Computed values

Q: What does r²SCAN molecular dynamics give for the recoil ejection of MoO from the surface of monolayer of MoS2, then modified (S replaced by O: 2.9 per nm²) (kick along the outward normal to the group MoO as a whole with ligands that it shared with its neighbours, which has 4 Mo-S, 1 Mo-O and 2 O-Mo bonds to the surface and whose Mo lies 1.66 Å below the highest atom, 1.40 nm² cell at 0 K, one trajectory after a recoil of 19.29 eV)?
A: The force pulling the MoO back (at 9.31 fs) is 11.7 eV/Å, the force pulling the MoO back (at 20.25 fs) is 8.28 eV/Å, the force pulling the MoO back (at 32.72 fs) is 0.70 eV/Å, the force pulling the MoO back (at 46.12 fs) is 1.33 eV/Å, the force pulling the MoO back (at 60.26 fs) is 2.48 eV/Å and the force pulling the MoO back (at 75.11 fs) is 3.68 eV/Å.